Task: estimate the HSE06 (partly with r²SCAN force constants) + T-matrix result for a P dopant on a B site (P_B) in cubic boron arsenide in F-43m, no. 216 (net charge: +1, unpaired electrons: 1) (remark: not checked against measurements; leaves out scattering by the defect's spin or reorientation; rough, as its electronic state depends on the k-points).
Answer: lowest resonant phonon-scattering frequency (sharp or broad, from the scattering phase shifts) 2.5 THz

Q: What does DFT-r2SCAN give for V2AlC in P63/mmc (MAX-phase structure, in shear on (0001) along [1-100], other stresses relaxed)?
A: The true shear stress (at 13.1% shear strain) is 14.3 GPa and the true shear stress (at 14% shear strain) is 13.2 GPa.